First-principles data

monoclinic NbS₂Cl₂ [#12]; DFT (PBE); atomic volume: 26.9 Å^3/atom
monoclinic CaGeIrO₅ [#15]; r2SCAN meta-GGA; formation enthalpy: -1.89 eV atom⁻¹
orthorhombic TaNbSi [#62]; DFT (PBE); crystal density: 10.08 g cm⁻³; decomposition energy (negative if stable): 14 meV/atom; atomization energy per atom: 7.14 eV atom⁻¹; D(EF): 0.36 per eV per atom
trigonal KGdSc₄S₆ [#164]; r2SCAN meta-GGA; total magnetic moment per atom: 0.00 μB/atom
CaCu4P2 [P42/mnm]; r2SCAN meta-GGA; crystal density: 5.96 g cm⁻³; atomization energy per atom: 4.00 eV atom⁻¹; D(EF): 0.17 per eV per atom
triclinic Cs₆RbPdTe₂ [#1]; DFT (PBE); atomic volume: 61.2 Å^3/atom
ZnVBrCl3 [Pmc21]; r2SCAN linear response, Monte Carlo; T_N (linear response): 243 K
hexagonal LiIrP₂ [#194]; HSE06 hybrid DFT; calculated band gap: 0.36 eV